First-principles data

| formula | symmetry | case | theory | remark | result |
|---|---|---|---|---|---|
| surface step MoF$_6$* + Al* → MoF$_5$* + AlF* on an Mo(321) slab carrying 5.4 preadsorbed Al atoms per nm² | - | in-plane cell area 1.11 nm² | RPBE//rev-vdW-DF2 | the clean surface's value is doubtful; further bonds break past the saddle | energy of the transition state less that on the clean surface, both relative to the gas 1.19 eV |
| bare W(110) | - | surface W atom (bonded to 10 W, and to O and C of the adsorbate; 0.1 Å above the adsorbate-free surface's top heavy atom; one of 2 alike) beside intact adsorbed tricarbonyl(1,3-cyclohexadiene)ruthenium, coverage 0.88 per nm² | r2SCAN on r2SCAN+rVV10 geometries | partly dissociated, with a bond stretched by over 18% | Bader charge of W (ground state) 0.41 e; Bader charge of W (with the core hole, counting its charge) -0.15 e |
| Ge-Ge bond cleavage in GeH$_2$(GeH$_3$)-GeH$_3$ (a cluster model of germanium) by OH⁻ in aqueous solution | - | direct mechanism with no adduct intermediate, 4 additional explicit waters, etchant concentration 1 mol/L | PBE0-D3(BJ)/SMD//B3LYP-D4 | this method missed its lab check; the change with temperature is unreliable; ωB97M-V's barriers for Ge and SiGe are far above those from measured etch rates | log10 of the Eyring rate per bond in s⁻¹ (80 °C, 1 mol/L of etchant) -4.2 |
| elementary step CH$_2$CHCC* + * → CHCHCC* + H* on Ni$_2$Al$_3$(10$\bar{1}$1) with Al termination | - | - | harmonic transition-state theory on rev-vdW-DF2 | this method missed its lab check on barriers | log10 of the forward rate constant in s⁻¹ (200 °C) 0.5; log10 of the forward rate constant in s⁻¹ (300 °C) 2.7; log10 of the forward rate constant in s⁻¹ (400 °C) 4.3; log10 of the backward rate constant in s⁻¹ (300 °C, per site at unit coverages) 3.4 |
| m-phase HfO$_2$(001) on an amorphous SiO$_2$ layer | - | Hf atom (bonded to 5 O at 2.00 to 2.63 Å and 1 Hf at 3.24 Å; 1.7 Å from the defect's centre; 1.1 Å into the monoclinic HfO2 from the interface) at an O vacancy (charge 0; 0.7 Å into the monoclinic HfO2 from the interface) in a stack | hybrid DFT (HSE06) | one small model of the interface | intrinsic-atomic-orbital (IAO) charge of Hf (ground state) 1.27 e |
| buckled-dimer Si$_{0.5}$Ge$_{0.5}$(100)p(2×2) surface without adsorbates | - | F atom (bonded to Ge of the surface) of reacted SF6 (split into F3S (on Ge), F (on Ge) and 2 × F (on Si)), adsorbed at an areal density of 0.82/nm² | HSE06 ΔSCF on r2SCAN+rVV10 geometries | not checked against measurements; one random arrangement of the alloy; other products may be lower | core-level F 1s binding-energy shift (relative to F bonded to S in gaseous SF6) -6.08 eV |
| 4H polytype of SiC (P6₃mc) in which zinc occupies 1.56% of the silicon sites (7.6×10²⁰ dopants per cm³) | - | periodic neutral doping, h-site next to 4 C atoms, host r2SCAN lattice, site symmetry 3m | DFT (r2SCAN) | not checked against measurements; another form is close in energy, and other methods may prefer it | mean nearest-neighbor distance of Zn 2.038 Å; shortest nearest-neighbor distance of Zn 2.019 Å; longest nearest-neighbor distance of Zn 2.045 Å; displacement of Zn from the lattice site 0.02 Å; magnetic moment per dopant 1.99 μB; mean nearest-neighbor distance of the replaced atom in the undoped host 1.888 Å |
| F-43m 3C-SiC with 1.56% Ti occupancy of the Si site (7.6×10²⁰ cm⁻³) | - | neutral dopants in a periodic supercell, undoped r2SCAN lattice parameters, without SOC | LAK on r2SCAN geometries | not checked against measurements | band velocity relative to the undoped band's (corrected for the array's band folding, conduction band, at the level that one electron per dopant would reach) 0.93; spectral weight kept by the unfolded band (conduction band, at the level that one electron per dopant would reach) 92 %; share of the band on Ti (conduction band, at the level that one electron per dopant would reach) 9.5 %; share of the band on the replaced atom before doping (conduction band, at the level that one electron per dopant would reach) 1.2 % |
| C-type Sc$_2$O$_3$ | - | $\mathrm{Ir_{Sc}}$ defect, Wyckoff 8a site, 6-fold coordinated by O, mean neighbour distance 2.12 Å | hybrid DFT (HSE06) | spin-orbit coupling matters here, and is left out; less sure for a partly filled d or f shell; the host's gap may be too narrow | transition level above valence band (0/-1) 4.86 eV; transition level below conduction band (0/-1) 0.85 eV; transition level above valence band (-1/-3) 4.89 eV; transition level below conduction band (-1/-3) 0.83 eV; transition level above valence band (-3/-4) 4.96 eV; transition level below conduction band (-3/-4) 0.75 eV |
| bilayer of GaSe-type GaInS2 (S-Ga-In-S from the bottom) on SnSe2 in AbC AccA stacking | - | bottom-up stacking notation, uppercase anions, strained into a commensurate 1×1 cell | r2SCAN+rVV10 | not checked against measurements | interlayer spacing between the facing atomic planes 3.189 Å; electrostatic potential step (vacuum above minus below) -323.6 mV; interlayer shear mode of rigid layers 14.0 cm-1; interlayer breathing mode of rigid layers 27.2 cm-1; electron transfer from the lower layer to the upper -0.91 ×10¹² cm⁻² |
| non-crystalline In–Ga–Zn oxide with [In]:[Ga]:[Zn] = 3:2:1 | - | O atom (bonded to 2 In and 2 Zn; 2.51 Å from the defect) at interstitial H (charge -1; as H on metal; nearest metals Zn at 1.8 Å, In at 1.9 Å, Ga at 2.6 Å, Ga at 3.0 Å and In at 3.0 Å) | DFT (r2SCAN) | such values missed their lab check; a learned potential made the glass; usually not the lowest form at this charge | quadrupole coupling C_Q of ¹⁷O -2.51 MHz; field-gradient asymmetry η 0.25 |
| isolated Au adatom on F-passivated Si(111) with one F per top-layer Si atom | - | - | r2SCAN+rVV10 | this method missed its lab check on barriers; the adatom is metastable, as it's lower once it enters or rearranges the surface; it may sink or react before it hops; may depend on the cell and k-mesh; an idealized termination | hopping diffusion barrier in the easiest direction 0.045 eV |
| free-standing ($\bar{1}$11) slab of monoclinic (P21/c) ZrO$_2$ with 6 cation layers | - | In-doped in the first subsurface cation layer, 2 In on Zr sites and 1 oxygen vacancy per 44 Å², unpassivated | r2SCAN+rVV10 | not checked against measurements; includes a move of the O vacancy to the surface; the k-mesh can miss a band edge | ionisation energy (face near the dopants) 6.12 eV; ionisation energy (far face) 6.84 eV; electron affinity (face near the dopants) 2.74 eV; electron affinity (far face) 3.45 eV; calculated band gap (counting any surface states) 3.39 eV |
| Ni$_2$Si | Pnma | $\mathrm{Fe_{Si}}$ defect, chemical potentials bounded by the elemental phases or spontaneous vacancy formation, competing compounds not considered | DFT (r2SCAN) | not checked against measurements | solution energy (Ni-rich, Fe from bulk Fe) 0.00 eV; solution energy (Si-rich, Fe from bulk Fe) 1.58 eV |
| bixbyite In2O3 | Ia-3 | Mo on In's site, charge +1, spin 1, on the In site with 6 O at a mean 2.19 Å, about C2 symmetry, nucleus: In with 6 O at 2.17 to 2.26 Å, 3.82 Å from the atom with the most spin, mean of 2 alike | DD-PBE0 on HSE06 geometries | the isotropic part lacks core polarization | isotropic ¹¹⁵In hyperfine coupling a 16.5 MHz; axial ¹¹⁵In hyperfine coupling b (A∥ = a + 2b) 0.72 MHz |
| unmodified platinum (111) | - | ordered monolayer of the phosphonic acid C11H25O3P (R-PO(OH)2 → RPO3H* + ½ H2, R = undecyl) | rev-vdW-DF2 | this kind of calculation missed its lab check; at one density or more, includes a rearrangement of the surface | packing density with the lowest energy per molecule (out of 3.75, 4.28 and 5) 3.75 molecules/nm² |